Simulation summary

## Ag<sub>2</sub>InF<sub>5</sub> (Cmcm)
r2SCAN results
bandgap pressure coefficient α<sub>P</sub>: -83.9 meV/GPa
calculated bandgap volume deformation potential α<sub>V</sub>: 3.69 eV
calculated a<sub>V</sub> (lowest direct gap): 2.64 eV
incompressibility K: 44.0 GPa

## AgTiO(AsO<sub>4</sub>) (C2/c)
r2SCAN results
bandgap pressure coefficient α<sub>P</sub>: -25.9 meV/GPa
calculated bandgap volume deformation potential α<sub>V</sub>: 2.68 eV
calculated a<sub>V</sub> (lowest direct gap): 2.04 eV
incompressibility K: 103 GPa

## Co<sub>3</sub>(C<sub>4</sub>O<sub>4</sub>)<sub>2</sub>(OH)<sub>2</sub> (C2/m)
r2SCAN results
bandgap pressure coefficient α<sub>P</sub>: 8.8 meV/GPa
calculated bandgap volume deformation potential α<sub>V</sub>: -0.34 eV
calculated a<sub>V</sub> (lowest direct gap): 0.06 eV
logarithmic volume derivative of the magnetic moment: 0.00
incompressibility K: 39.1 GPa

## LaYZr<sub>2</sub>O<sub>7</sub> (Imma)
r2SCAN results
bandgap pressure coefficient α<sub>P</sub>: -10.4 meV/GPa
calculated bandgap volume deformation potential α<sub>V</sub>: 1.80 eV
calculated a<sub>V</sub> (lowest direct gap): 1.80 eV
incompressibility K: 173 GPa

## BaAu2GeSe3S (P1)
r2SCAN+rVV10 results
bandgap pressure coefficient α<sub>P</sub>: -161 meV/GPa
calculated bandgap volume deformation potential α<sub>V</sub>: 5.27 eV
calculated a<sub>V</sub> (lowest direct gap): 5.27 eV
incompressibility K: 32.8 GPa

## Ba<sub>2</sub>ZnV<sub>2</sub>O<sub>8</sub> (P2<sub>1</sub>/c)
r2SCAN results
bandgap pressure coefficient α<sub>P</sub>: 9.7 meV/GPa
calculated bandgap volume deformation potential α<sub>V</sub>: -0.64 eV
calculated a<sub>V</sub> (lowest direct gap): -0.69 eV
incompressibility K: 65.4 GPa

## sodium peroxydisulfate (P-1)
r2SCAN results
bandgap pressure coefficient α<sub>P</sub>: 9.7 meV/GPa
calculated bandgap volume deformation potential α<sub>V</sub>: -0.33 eV
calculated a<sub>V</sub> (lowest direct gap): -0.31 eV
incompressibility K: 34.2 GPa

## Ba2MnAlS5 (Cmc2_1)
r2SCAN+rVV10 results
bandgap pressure coefficient α<sub>P</sub>: -23.1 meV/GPa
calculated bandgap volume deformation potential α<sub>V</sub>: 1.06 eV
calculated a<sub>V</sub> (lowest direct gap): 1.06 eV
logarithmic volume derivative of the magnetic moment: 0.13
incompressibility K: 46.0 GPa

## SrCoF<sub>5</sub> (C2/c)
r2SCAN+U results
bandgap pressure coefficient α<sub>P</sub>: -2.0 meV/GPa
calculated bandgap volume deformation potential α<sub>V</sub>: 0.12 eV
calculated a<sub>V</sub> (lowest direct gap): 0.16 eV
logarithmic volume derivative of the magnetic moment: 0.02
incompressibility K: 62.8 GPa

## InAl<sub>2</sub>F<sub>9</sub> (P321)
r2SCAN results
bandgap pressure coefficient α<sub>P</sub>: -11.7 meV/GPa
calculated bandgap volume deformation potential α<sub>V</sub>: 0.17 eV
calculated a<sub>V</sub> (lowest direct gap): 0.79 eV
incompressibility K: 14.5 GPa

## AuIn<sub>5</sub>Se<sub>8</sub> (P-42m)
r2SCAN+rVV10 results
bandgap pressure coefficient α<sub>P</sub>: 30.7 meV/GPa
calculated bandgap volume deformation potential α<sub>V</sub>: -1.09 eV
calculated a<sub>V</sub> (lowest direct gap): -0.61 eV
incompressibility K: 35.5 GPa

## Rb<sub>2</sub>ZnO<sub>2</sub> (P2<sub>1</sub>/c)
r2SCAN results
bandgap pressure coefficient α<sub>P</sub>: 104 meV/GPa
calculated bandgap volume deformation potential α<sub>V</sub>: -3.21 eV
calculated a<sub>V</sub> (lowest direct gap): -3.19 eV
incompressibility K: 30.9 GPa